First-principles data

Calculations on the reaction SiH2(NEt2)2 → SiH(NEt2)2* + H* (SiH2(NEt2)2 = bis(diethylamino)silane) at a full inhibitor layer of (dimethylamino)trimethylsilane (bound by SiMe3(NMe2) → SiC5H14N* + ½ H2; 1.9 per nm²) on clean ruthenium (0001) surface (simulation cell cross-section 1.57 nm²) with r2SCAN+rVV10 (remark: the inhibitors move aside, over an unknown barrier) yield a length of the reacting Si–H bond in the transition-state structure of 2.30 angstrom and a length of the reacting H–Ru bond in the transition-state structure of 1.62 angstrom.
Calculations on the reaction SiH2(NEt2)2 → SiH(NEt2)2* + H* (SiH2(NEt2)2 = bis(diethylamino)silane) at a full inhibitor layer of (dimethylamino)trimethylsilane (bound by SiMe3(NMe2) → SiC5H14N* + ½ H2; 2.0 per nm²), less one molecule per cell, on clean molybdenum (110) surface (simulation cell cross-section 1.54 nm²) with r2SCAN+rVV10 yield a length of the reacting Si–H bond in the transition-state structure of 2.02 angstrom and a length of the reacting H–Mo bond in the transition-state structure of 1.79 angstrom.